Calculated properties

## ordered Cs<sub>0.5</sub>Rb<sub>0.5</sub>SnCl<sub>3</sub> (P4/mmm)
DFT (PBE) results
theoretical E<sub>g</sub>: 0.7 eV